Computed values

1. AlN, complex of a calcium atom occupying an aluminum lattice site and a boron atom occupying an aluminum lattice site, charge 0, spin 1/2, about Cs symmetry, nucleus: N with 3 Al at 1.91 to 1.92 Å, with the most spin: DFT-HSE06 ¹⁴N isotropic hyperfine coupling constant 25.1 MHz, ¹⁴N anisotropic hyperfine constant b (A∥ = a + 2b) 37.1 MHz, ¹⁴N quadrupole coupling constant e²qQ/h 5.65 MHz, nuclear quadrupole coupling asymmetry η 0.05, net unpaired spin inside the atomic Voronoi polyhedron 0.823 electrons, s-orbital spin population in the atom's PAW sphere 0.019 electrons
2. hexagonal BN, complex of a vacancy on the boron sublattice and a carbon atom occupying a boron lattice site, at the measured lattice, charge -1, spin 1/2, about Cs symmetry, nucleus: N with 2 B at 1.39 Å, with the most spin: PBEsol on HSE06 geometries ¹⁴N isotropic hyperfine coupling constant 91.5 MHz, ¹⁴N anisotropic hyperfine constant b (A∥ = a + 2b) 21.1 MHz, ¹⁴N quadrupole coupling constant e²qQ/h -0.87 MHz, net unpaired spin inside the atomic Voronoi polyhedron 0.436 electrons
3. GaN, complex of interstitial gallium and a cadmium atom occupying a gallium lattice site, charge +1, spin 1/2, about Cs symmetry, nucleus: N with 4 Ga at 1.94 to 1.95 Å, 4.88 Å from the atom with the most spin: r²SCAN on HSE06 geometries (remark: this charge is never the stable one; in a test radical the isotropic part was over 25% off the all-electron value) ¹⁴N isotropic hyperfine coupling constant 4.37 MHz, ¹⁴N anisotropic hyperfine constant b (A∥ = a + 2b) 0.36 MHz
4. InGaZnO4 (space group No. 10), complex of a vacancy on the indium sublattice and a nitrogen atom occupying an oxygen lattice site, Ga and Zn ordered in rows, charge -1, spin 1/2, on the In site with 6 O at a mean 2.19 Å and the O site with 1 Ga and 3 In at a mean 2.15 Å, about C1 symmetry, nucleus: N with 1 O at 1.35 Å, 1 Ga at 2.00 Å and 1 In at 2.23 Å, part of the defect and with the most spin: DD-PBE0 on HSE06 geometries (remark: this charge is never the stable one) ¹⁴N isotropic hyperfine coupling constant 35.6 MHz, ¹⁴N anisotropic hyperfine constant b (A∥ = a + 2b) 35.9 MHz, net unpaired spin inside the atomic Voronoi polyhedron 0.697 electrons
5. β-Si3N4 (space group No. 176), iridium atom occupying a silicon lattice site, charge -1, spin 1, about Cs symmetry, nucleus: N with 2 Si at 1.66 to 1.67 Å and 1 Ir at 1.94 Å, 1.94 Å from the atom with the most spin: DD-PBE0 on HSE06 geometries (remark: the ground state is unsure) ¹⁴N isotropic hyperfine coupling constant 8.14 MHz, ¹⁴N anisotropic hyperfine constant b (A∥ = a + 2b) -2.54 MHz, ¹⁴N quadrupole coupling constant e²qQ/h -1.58 MHz, net unpaired spin inside the atomic Voronoi polyhedron 0.211 electrons
6. tetragonal rutile SnO2, complex of a nitrogen atom occupying an oxygen lattice site and a nitrogen atom occupying an oxygen lattice site, charge +1, spin 1/2, about C1 symmetry, nucleus: N with 1 N at 1.42 Å and 2 Sn at 2.09 to 2.13 Å, part of the defect and with the most spin: DFT-HSE06 (remark: this charge is never the stable one) ¹⁴N isotropic hyperfine coupling constant 33.9 MHz, ¹⁴N anisotropic hyperfine constant b (A∥ = a + 2b) 34.1 MHz, ¹⁴N quadrupole coupling constant e²qQ/h -4.31 MHz, nuclear quadrupole coupling asymmetry η 0.45, net unpaired spin inside the atomic Voronoi polyhedron 0.671 electrons, s-orbital spin population in the atom's PAW sphere 0.020 electrons
7. α-quartz SiO2 (space group P3221), N on O's site next to interstitial Li, charge -1, spin 1/2, about C1 symmetry, nucleus: N with 2 Si at 1.62 to 1.63 Å and 1 Li at 1.89 Å, part of the defect, 4.43 Å from the atom with the most spin: PBEsol on HSE06 geometries (remark: this charge is never the stable one) ¹⁴N isotropic hyperfine coupling constant 1.55 MHz, ¹⁴N anisotropic hyperfine constant b (A∥ = a + 2b) 0.08 MHz, ¹⁴N quadrupole coupling constant e²qQ/h 1.18 MHz, net unpaired spin inside the atomic Voronoi polyhedron 0.002 electrons
8. MgO, complex of a vacancy on the oxygen sublattice and a nitrogen atom occupying an oxygen lattice site, charge +2, spin 1/2, about C2 symmetry, nucleus: N with 6 Mg at 2.07 to 2.22 Å, part of the defect and with the most spin: PBEsol on HSE06 geometries ¹⁴N isotropic hyperfine coupling constant 12.1 MHz, ¹⁴N anisotropic hyperfine constant b (A∥ = a + 2b) 31.0 MHz, ¹⁴N quadrupole coupling constant e²qQ/h 5.50 MHz, net unpaired spin inside the atomic Voronoi polyhedron 0.700 electrons
9. monoclinic HfO2 (space group P21/c), Ta on Hf's site next to interstitial N, charge -3, spin 1/2, about C1 symmetry, nucleus: N with 1 Ta at 2.10 Å, 3 Hf at 2.12 to 2.23 Å and 1 O at 2.38 Å, part of the defect, 2.1 Å from the atom with the most spin: DD-PBE0 on HSE06 geometries ¹⁴N isotropic hyperfine coupling constant -2.76 MHz, ¹⁴N anisotropic hyperfine constant b (A∥ = a + 2b) 1.54 MHz, net unpaired spin inside the atomic Voronoi polyhedron 0.034 electrons
10. C-type Y2O3, complex of a vacancy on the yttrium sublattice and a nitrogen atom occupying an oxygen lattice site, charge -1, spin 1/2, on the Y site with 6 O at a mean 2.28 Å, about C1 symmetry, nucleus: N with 1 O at 1.38 Å and 2 Y at 2.41 to 2.55 Å, part of the defect and with the most spin: DFT-HSE06 (remark: this charge is never the stable one) ¹⁴N isotropic hyperfine coupling constant 29.7 MHz, ¹⁴N anisotropic hyperfine constant b (A∥ = a + 2b) 35.4 MHz, ¹⁴N quadrupole coupling constant e²qQ/h -7.00 MHz, nuclear quadrupole coupling asymmetry η 0.47, net unpaired spin inside the atomic Voronoi polyhedron 0.730 electrons, s-orbital spin population in the atom's PAW sphere 0.019 electrons
11. monoclinic ZrO2, complex of an yttrium atom occupying a zirconium lattice site and a nitrogen atom occupying an oxygen lattice site, charge +3, spin 1/2, on the O site with 3 Zr at a mean 2.09 Å, about C1 symmetry, nucleus: N with 2 O at 1.34 to 1.36 Å and 2 Zr at 2.42 to 2.62 Å, part of the defect and with the most spin: DFT-HSE06 ¹⁴N isotropic hyperfine coupling constant 41.3 MHz, ¹⁴N anisotropic hyperfine constant b (A∥ = a + 2b) 40.1 MHz, ¹⁴N quadrupole coupling constant e²qQ/h 4.94 MHz, nuclear quadrupole coupling asymmetry η 0.41, net unpaired spin inside the atomic Voronoi polyhedron 0.646 electrons, s-orbital spin population in the atom's PAW sphere 0.022 electrons